{"compound": "Y2RuZn", "space_group": "P4/mmm", "method": "GGA-PBEsol", "intrinsic resistivity at 300 K [uOhm cm]": 18.6}
{"compound": "delafossite CuAlO2", "space_group": "R-3m", "system": "+1% uniaxial strain along [0001]", "method": "PET-OMat-S (machine-learned potential)", "E_strain [meV per atom]": 1.560, "σ (uniaxial, tension positive) [GPa]": 4.852}
{"compound": "Sc2GaAl", "space_group": "Fm-3m", "method": "r2SCAN meta-GGA", "lattice parameter a [Å]": 6.714, "volumetric mass density [g cm⁻³]": 4.095, "average nearest-neighbor distance [Å]": 2.907}
{"compound": "MnNiP4", "space_group": "P2/m", "method": "HSE06 hybrid DFT", "electronic density of states near the Fermi level (within about 0.2 eV) [states/eV per atom]": 0.066, "GH [GPa]": 147.2, "Young's modulus E in the Hill approximation [GPa]": 347.5, "Hill-averaged Poisson ratio": 0.180, "longitudinal sound speed in the polycrystalline material [km/s]": 8.563, "transverse wave speed cT in a polycrystalline solid [km/s]": 5.350}
{"compound": "Mg2ZrN2", "space_group": "P-3m1", "method": "GGA-PBEsol", "in-plane ρλ product [10⁻¹⁶ Ω m²]": 15.00, "(ρλ)_c [10⁻¹⁶ Ω m²]": 46.49, "Hill-averaged Poisson ratio": 0.286}
{"compound": "KZn2InSe4", "space_group": "I222", "method": "GGA-PBEsol", "remark": "doubtful", "hole effective mass (harmonic mean over directions) [m_0]": 0.734}
{"compound": "MgCd2HgTe4", "space_group": "Pm", "system": "at 2 GPa", "method": "GGA-PBEsol", "wavenumber of the lowest-lying optical phonon at the Brillouin zone centre (negative if imaginary) [cm^-1]": 16.27}
{"compound": "InAl2", "space_group": "I4/mmm", "method": "r2SCAN meta-GGA", "E_f [eV atom⁻¹]": 0.15}
{"compound": "In3GaAs2NSb", "space_group": "Cm", "method": "HSE06 hybrid DFT", "theoretical energy gap [eV]": 0.00}
{"compound": "MAX-phase V2GaC", "system": "uniaxially strained by +2.4% along [11-20]", "method": "GGA-PBEsol", "remark": "without LO-TO splitting", "highest-frequency Γ mode without LO–TO splitting [cm^-1]": 728}
{"compound": "PrOF", "space_group": "P4/nmm", "method": "r2SCAN meta-GGA", "wavenumber of the lowest-lying optical phonon at the Brillouin zone centre (negative if imaginary) [cm^-1]": 91.05}
{"compound": "V2MoCu", "space_group": "P4/nmm", "method": "HSE06 hybrid DFT", "remark": "doubtful: it includes the strain energy of another functional's geometry", "E_f [eV atom⁻¹]": -0.01}
{"compound": "elpasolite Cs2KCuF6", "method": "HSE06 hybrid DFT", "magnetic moment [μB per atom]": 0.20}
{"compound": "TaRhCoMn", "space_group": "I-4m2", "method": "GGA-PBEsol", "electronic density of states near the Fermi level (within about 0.4 eV) [states/eV per atom]": 1.031, "GH [GPa]": 102.2, "Young's modulus E in the Hill approximation [GPa]": 265.9, "highest Γ-point phonon frequency of the simulation cell [cm^-1]": 240.1, "maximum local spin moment [μB]": 2.198, "Hill-averaged Poisson ratio": 0.301}
{"compound": "In5P4Sb", "space_group": "I-4m2", "method": "PET-OMat-S (machine-learned potential)", "remark": "without LO-TO splitting", "highest-frequency Γ mode without LO–TO splitting [cm^-1]": 300}
{"compound": "LuHAt2", "space_group": "P6_3/mmc", "system": "under 4 GPa", "method": "HSE06+D3", "lattice parameter a [Å]": 3.884, "unit-cell edge length c [Å]": 14.95, "volumetric mass density [g cm⁻³]": 10.13, "average nearest-neighbor distance [Å]": 2.673, "shortest center-to-vertex distance in the H coordination polyhedron [Å]": 2.243, "maximum distance from H to its first-shell neighbors [Å]": 2.243}
{"compound": "NbHgI4", "space_group": "C2/m", "method": "DFT-LDA", "remark": "doubtful: it relaxed to a cell whose proportions differ from the given one's by over 8%", "bulk modulus B [GPa]": 25}
{"compound": "Fe4PtNi", "space_group": "Cmmm", "method": "PBEsol+SOC", "magnetic moment [μB per atom]": 1.84}
{"compound": "InAl3N3Sb", "space_group": "Pm", "system": "fixed InAl3N3As cell", "method": "GGA-PBEsol", "remark": "without LO-TO splitting", "highest-frequency Γ mode without LO–TO splitting [cm^-1]": 759}
{"compound": "Ga3As2Sb", "space_group": "P6_3mc", "method": "HISS", "theoretical lowest direct band-gap energy E_dir [eV]": 0.591}
{"compound": "LaYRhPd", "space_group": "Amm2", "method": "HISS", "theoretical energy gap [eV]": 0.00}
{"compound": "CuAu", "space_group": "P6/mmm", "method": "r2SCAN meta-GGA", "volumetric mass density [g cm⁻³]": 13.18, "average nearest-neighbor distance [Å]": 2.582, "lattice parameter a [Å]": 5.119, "unit-cell edge length c [Å]": 4.340, "average first-shell bond length around the Au site [Å]": 2.692, "measured": "CuAu (tetra-auricupride, P4/mmm): density = 15.03 g/cm³"}
{"compound": "InSn", "space_group": "P4/mmm", "method": "AM05", "remark": "doubtful", "average Fermi velocity [10⁵ m/s]": 11.51}
{"compound": "Ca3BPO3", "space_group": "P63/mmc", "method": "GGA-PBEsol", "static dielectric constant ε0": 14.8}